DFT results

O₂Si (I4/mcm), Vac(Si)⁰, 24-atom host supercell
functional: rev-vdW-DF2
mean outward displacement of first-shell atoms from the defect site: 0.067 Å
largest displacement of a host atom: 0.076 Å

GaAl2, (001) film, about 9 Å thick ({111} on the underlying cubic axes)
functional: PBE
unit cell dimension a: 2.966 Å
lattice parameter b: 14.90 Å
mean nearest-neighbor separation: 2.844 Å
height difference Δz between the highest and lowest atoms: 7.153 Å

MgMn6Ga3As3 (P-6m2)
functional: PBE
net magnetization: 1.0 μB per atom

Ge₂Zr (Cmcm), (0 0 1) slab, d_slab = 3.8 Å
functional: PBE
remark: doubtful: it includes the strain energy of another functional's geometry
surface energy: 1.2 J m⁻²

CdMgO₃Zn (P3m1), Ga(Zn), 1 out of 4
functional: PBEsol
unit cell dimension a: 3.096 Å
lattice parameter c: 7.796 Å
mean distance between the dopant and its 6 nearest neighbours: 2.059 Å
relative change in volume per atom: 0.989 %

white tin (Sn), (1 1 0) slab, d_slab = 8.2 Å
functional: PBEsol
surface energy: 0.7 J m⁻²
expt.: Sn (I41/amd): mean surface energy 0.69 J/m²

GeO₄Si (P2₁), (0 0 1) slab, d_slab = 21.4 Å
functional: PBE
calculated minimum vertical band gap: 2.587 eV

CGe₂Si (P3m1)
functional: PBE+D3(BJ)
DOS within ~0.2 eV of E_F: 0.151 states/eV per atom
mean Fermi velocity ⟨v_F⟩: 4.000 10⁵ m/s